DFT-r2SCAN gives CuAu8In2 [Immm] a ρλ along the worst axis of 11.2 ×10⁻¹⁶ Ω m².
r2SCAN+rVV10 predicts that CdBi₂ [C2/m] has a ρλ along the worst axis of 19.2 ×10⁻¹⁶ Ω m².